[PET-MAD-S 1.6 (machine-learned potential)] Zn3Cd2S5 (space group Cm), V_S× (site 1 of 5), 30 atoms per supercell, pure elements as reference: formation enthalpy = 2.51 eV
[PW91] PtSrAs(11-20) surface (space group P6_3/mmc), 8.6-Å-thick slab: electronic DOS in a window of about ±0.4 eV centered on the Fermi energy = 0.684 states/eV per atom
[r2SCAN meta-GGA] Mg2GeSiN4 (space group P2_1): unit-cell edge length a = 5.387 angstrom, b lattice parameter = 5.067 angstrom, lattice parameter c = 6.535 angstrom, density = 3.823 g/cm3, mean nearest-neighbour distance = 1.849 angstrom, β (conventional cell) = 90.12 deg
[HSEsol] Sb4S3SeTe2, V_Te× (6-fold site) in a sheet, supercell size: 20 atoms (remark: doubtful): maximum local spin moment = 0.079 μB
[DFT (PBEsol)] B2 CuY(110) surface, 12.1-Å-thick slab: electronic DOS in a window of about ±0.2 eV centered on the Fermi energy = 0.773 states/eV per atom
[DFT (PBEsol)] Cd4Se3S (space group P-43m): density = 5.456 g/cm3, mean nearest-neighbour distance = 2.577 angstrom, unit-cell edge length a = 6.025 angstrom, average distance from Se to its 4 nearest neighbors = 2.631 angstrom, average distance from S to its 4 nearest neighbors = 2.545 angstrom
[DFT (PBEsol)] NiAs-type nickel bismuthide(11-20) surface (space group P6_3/mmc), 4.1-Å-thick slab: specific surface energy = 0.71 J/m²
[DFT-LDA] GaB2N2As (space group Cm): unit-cell edge length a = 9.775 angstrom, b lattice parameter = 3.019 angstrom, lattice parameter c = 4.387 angstrom
[DFT (PBEsol)] PtNiGe2 (space group Pmc21), (110) surface, 12.4 Å film: vacuum work function = 4.73 eV
[r2SCAN+D3(BJ)] TiHf2Se6 (space group C2/m), atomically thin sheet, 2-layer stack: cleavage energy = 0.37 J/m²
[DFT-LDA] hexagonal cadmium telluride (remark: doubtful: it includes the strain energy of another functional's geometry): formation energy = -0.35 eV atom⁻¹ [experiment: CdTe (zincblende, F-43m): formation enthalpy = -22.1 kcal/mol]
[DFT (PBE)] GaScO3(001) surface (space group C2/m), 11.7-Å-thick slab: electron affinity (EA) = 4.11 eV